## cubic CaTiSe3 (Pm-3m, no. 221)
r2SCAN results
electronic DOS in a window of about ±0.2 eV centered on the Fermi energy: 0.341 states/eV per atom

## hexagonal Ru3Ge (P63/mmc, no. 194)
PBEsol+SOC results
electronic DOS in a window of about ±0.2 eV centered on the Fermi energy: 1.505 states/eV per atom

## hexagonal Mn6Ge2P (P-62m, no. 189), spins ferromagnetic
SCAN+rVV10 results
remark: doubtful: it relaxed to a cell whose proportions differ from the given one's by over 8%
electronic DOS in a window of about ±0.2 eV centered on the Fermi energy: 0.330 states/eV per atom
spin polarization P close to the Fermi level: -57.92 %
largest atomic spin magnetic moment: 3.262 μB

## V3Al2C2N3 (R3m), -2% biaxial strain in the (10-10) plane
PBEsol results
electronic DOS in a window of about ±0.2 eV centered on the Fermi energy: 0.365 states/eV per atom
energy difference ΔE with respect to the unstrained lattice: 14.51 meV atom⁻¹
half-trace of the in-plane stress tensor (compression negative): -13.84 GPa

## orthorhombic Ta2Ag (Fmmm, no. 69)
rSCAN results
electronic DOS in a window of about ±0.2 eV centered on the Fermi energy: 0.636 states/eV per atom
average Fermi velocity: 4.654 10⁵ m/s

## trigonal AlIn2N2P (P3m1, no. 156), +2.25% shear strain between [11-20] and [1-100]
TM results
electronic DOS in a window of about ±0.2 eV centered on the Fermi energy: 0.107 states/eV per atom

## tetragonal CaScTl6 (P4/mmm, no. 123)
vdW-DF-C09 results
electronic DOS in a window of about ±0.2 eV centered on the Fermi energy: 0.672 states/eV per atom

## tetragonal Mg2Au5P2 (P4/mmm, no. 123)
vdW-DF3-opt2 results
electronic DOS in a window of about ±0.2 eV centered on the Fermi energy: 0.276 states/eV per atom

## TaAgCu (P4/nmm), -1.5% uniaxial strain along [100]
vdW-DF3-opt2 results
electronic DOS in a window of about ±0.2 eV centered on the Fermi energy: 0.395 states/eV per atom

## Hf3C2 (P-3m1)
r2SCAN+SOC results
electronic DOS in a window of about ±0.2 eV centered on the Fermi energy: 0.540 states/eV per atom

## tetragonal Nb5Au3 (P4/mmm, no. 123)
PBEsol+SOC results
electronic DOS in a window of about ±0.2 eV centered on the Fermi energy: 0.725 states/eV per atom

## orthorhombic NiCu3Al4 (Cmmm, no. 65)
PBEsol results
electronic DOS in a window of about ±0.2 eV centered on the Fermi energy: 0.183 states/eV per atom

## tetragonal Y3Co2Zn (P4/mmm, no. 123)
PBEsol+SOC results
electronic DOS in a window of about ±0.2 eV centered on the Fermi energy: 0.630 states/eV per atom
largest atomic spin magnetic moment: 0.557 μB
max. abs. orbital moment on a single atom: 0.043 μB

## tetragonal Mg2TaPt4Si3 (P-4m2, no. 115)
r2SCAN results
remark: doubtful
electronic DOS in a window of about ±0.2 eV centered on the Fermi energy: 0.316 states/eV per atom

## orthorhombic Nb3GaN (Cmcm, no. 63), +0.8% biaxial strain in the (001) plane
optPBE-vdW results
electronic DOS in a window of about ±0.2 eV centered on the Fermi energy: 0.491 states/eV per atom

## MoRu3Ni2 (Amm2), +2% uniaxial strain along [100], other dimensions held
HSE06 results
remark: doubtful: the k-mesh, or the interpolation on it, may be too coarse
electronic DOS in a window of about ±0.2 eV centered on the Fermi energy: 0.718 states/eV per atom

## LiInGe (F-43m), on the lattice of LiInSn
PBEsol results
electronic DOS in a window of about ±0.2 eV centered on the Fermi energy: 0.099 states/eV per atom
modulus of rigidity (Hill average): 24.09 GPa
aggregate Young's modulus Y (VRH): 51.17 GPa
c11: 51.06 GPa
c12: 3.69 GPa
c44: 24.36 GPa

## tetragonal HfTiGe (P4/nmm, no. 129), +3% biaxial strain in the (110) plane
rMS-RPBEl results
electronic DOS in a window of about ±0.2 eV centered on the Fermi energy: 0.781 states/eV per atom

## orthorhombic V2WSi6 (C222, no. 21), +1% uniaxial strain along [001]
r2SCAN results
electronic DOS in a window of about ±0.2 eV centered on the Fermi energy: 0.449 states/eV per atom
energy difference ΔE with respect to the unstrained lattice: 1.784 meV atom⁻¹
uniaxial stress (+ tensile, − compressive): 4.072 GPa

## hexagonal Ni5Si (P-62m, no. 189)
LDA results
electronic DOS in a window of about ±0.2 eV centered on the Fermi energy: 1.224 states/eV per atom

## rhombohedral Ti2Ni3Cu3 (R32, no. 155)
LDA (VWN) results
electronic DOS in a window of about ±0.2 eV centered on the Fermi energy: 0.501 states/eV per atom

## monoclinic FeCo3B4 (Pm, no. 6), -2.25% uniaxial strain along [010]
r2SCAN results
electronic DOS in a window of about ±0.2 eV centered on the Fermi energy: 0.337 states/eV per atom
spin polarization P close to the Fermi level: -37.71 %
largest atomic spin magnetic moment: 1.555 μB

## monoclinic TaMo2S4 (C2/m, no. 12)
WC results
electronic DOS in a window of about ±0.2 eV centered on the Fermi energy: 0.380 states/eV per atom

## tetragonal CaLiGa3 (I-4m2, no. 119)
LDA results
electronic DOS in a window of about ±0.2 eV centered on the Fermi energy: 0.356 states/eV per atom

## tetragonal ordered Fe3Si0.5Ge0.5 (P4/mmm, no. 123), spins alternating (100) planes
r2SCAN results
electronic DOS in a window of about ±0.2 eV centered on the Fermi energy: 0.831 states/eV per atom
spin polarization P close to the Fermi level: 9.33 %
largest atomic spin magnetic moment: 2.707 μB

## In3Sn4 (C2/m), on the lattice of Au3Sn4
PBEsol results
electronic DOS in a window of about ±0.2 eV centered on the Fermi energy: 0.450 states/eV per atom

## orthorhombic NiAu2Cu5 (Pmmm, no. 47), on the lattice of NiZn2Cu5
PBEsol results
electronic DOS in a window of about ±0.2 eV centered on the Fermi energy: 0.376 states/eV per atom

## tetragonal Nb3Si2 (P4/mbm, no. 127)
WC results
electronic DOS in a window of about ±0.2 eV centered on the Fermi energy: 0.697 states/eV per atom

## orthorhombic Co3PtCu2 (Amm2, no. 38), on the lattice of Co3NiCu2
r2SCAN results
electronic DOS in a window of about ±0.2 eV centered on the Fermi energy: 0.692 states/eV per atom
spin polarization P close to the Fermi level: -66.68 %
largest atomic spin magnetic moment: 1.980 μB

## monoclinic InBiSe2 (C2/c, no. 15)
PBEsol results
electronic DOS in a window of about ±0.2 eV centered on the Fermi energy: 0.190 states/eV per atom

## cubic Hf3Rh (Pm-3n, no. 223)
HSEsol results
electronic DOS in a window of about ±0.2 eV centered on the Fermi energy: 0.752 states/eV per atom

## trigonal Sn2NbSe3Te3 (P3m1, no. 156)
rev-vdW-DF2 results
electronic DOS in a window of about ±0.2 eV centered on the Fermi energy: 0.595 states/eV per atom